Simulation summary

According to r2SCAN, tetragonal BaLaF4 in P4/mmm, No. 123 has a largest atomic moment of 0.09 μB, a magnetisation of 0.09 T, a size of the spin polarisation at Fermi level of 21 % and a lead of parallel spins over the best other order of 90 meV per magnetic atom.